Simulation summary

Compound  Space group  Case  Functional  Result  measured
HfTi3S3Se5  P3m1  -  HSE06+D3(BJ)  density of states within about 0.4 eV of the Fermi level 0.133 states/eV per atom; shear modulus (Hill average) 36.31 GPa; Young's modulus (Hill average) 86.75 GPa; elastic constant C11 146.1 GPa; elastic constant C12 28.90 GPa; elastic constant C13 12.62 GPa  -
orthorhombic zinc metagermanate (ZnGeO<sub>3</sub>)  Amm2, orthorhombic  +3% uniaxial strain along [010], other dimensions held  DFT-PBEsol  energy relative to the unstrained cell 8.690 meV/atom; uniaxial stress, positive in tension 7.052 GPa  -
cubic Ti<sub>5</sub>Cu<sub>3</sub>  Im-3m, cubic  -  PET-OMAD-S (machine-learned potential)  lowest optical phonon at the zone centre (negative if imaginary) -61.69 cm⁻¹  -
monoclinic Cd<sub>2</sub>Si<sub>2</sub>P<sub>3</sub>Sb  C2, monoclinic  -  DFT-PBEsol  formation energy -0.1 eV/atom  -
RbAlS2  Ama2  -  DFT-r2SCAN  volume 32 Å³/atom  -
SnZr3STe7  P3m1  -3.6% biaxial strain in the (0001) plane  r2SCAN+rVV10  lowest optical phonon at the zone centre (negative if imaginary) 13.51 cm⁻¹  -
CuAl2-type Ta2Ni  I4/mcm  +1.5% biaxial strain in the (001) plane  DFT-PBEsol  computed band gap 0.0 eV  unstrained Ta2Ni (C16, I4/mcm): band gap = 0 eV (a metal, no gap)
NiAs-type SnCu  -  +1% biaxial strain in the (0001) plane  DFT-PBEsol  computed band gap 0.0 eV  -